{"compound": "Ba3P4", "space_group": "Fdd2", "method": "r²SCAN with spin–orbit coupling", "remark": "The undoped crystal's own electrons and holes change the coefficient by 10 μV/K or more up to 10¹⁸ per cm³ at 600 K and up to 10¹⁹ at 900 K, and the second set's often at heavier doping and lower temperature too. Those values, of which some even have their sign reversed, hang on the gap, and on giving electrons and holes the same relaxation time. r2SCAN usually makes a gap too narrow. HSE06 gives these bands a gap of 1.09 eV", "undoped thermopower at 300 K with ∇T along b [μV K⁻¹]": 15}
{"compound": "PbAg2GeS4", "space_group": "Ama2", "method": "r²SCAN with spin–orbit coupling", "remark": "The undoped crystal's own electrons and holes change the coefficient by 10 μV/K or more up to 10¹⁸ per cm³ at 900 K, and the second set's often at heavier doping and lower temperature too. Those values hang on the gap, and on giving electrons and holes the same relaxation time. r2SCAN usually makes a gap too narrow", "undoped thermopower at 600 K with ∇T along b [μV K⁻¹]": 12}